Computed values

a freestanding HfO$_{2}$ membrane with (111) faces and 6 cation layers, derived from the monoclinic P21/c polymorph (bare, Si_Hf doping, 1 per 49 Å² cell, dopants in the first subsurface cation layer) was studied in LDA on r²SCAN+rVV10 geometries (remark: not checked against measurements), where its solution energy with α-cristobalite consumed and monoclinic HfO$_{2}$ released equals 1.342 eV per Si and its dopant-induced shift in the vacuum-level step ΔE$_{vac}$ (dopant side minus far side) equals -0.04 eV.